{"compound": "bare Al(111)", "system": "ordered monolayer of the phosphonic acid C10H6F17O3P (R-PO(OH)2 → RPO3H* + ½ H2, R = 1H,1H,2H,2H-perfluorodecyl), 2.9 molecules per nm², 1 per cell", "method": "BEEF-vdW on rev-vdW-DF2 geometries", "remark": "not checked against measurements", "substrate work function before coating [eV]": 4.26}
{"compound": "bare Ag(111)", "system": "ordered monolayer of the phosphonic acid C7H9O3P (R-PO(OH)2 → RPO3H* + ½ H2, R = benzyl), 3.97 molecules per nm², 2 per cell", "method": "optB88-vdW on rev-vdW-DF2 geometries", "remark": "not checked against measurements; noisy by about 0.05 eV", "substrate work function before coating [eV]": 4.81}